First-principles data

Formula; System; Theory; Remark; ∫(ρ↑ − ρ↓) dV over the atom's Voronoi cell [electrons]
monoclinic hafnium dioxide; W replacing Hf next to an O vacancy defect (W_Hf–Vac_O), charge -2, spin 1, on the O site with 3 Hf at a mean 2.08 Å, about C1 symmetry, nucleus: Hf with 6 O at 2.06 to 2.38 Å and 1 W at 2.75 Å, 2.75 Å from the atom with the most spin; r2SCAN on HSE06 geometries; the ground state is unsure; 0.029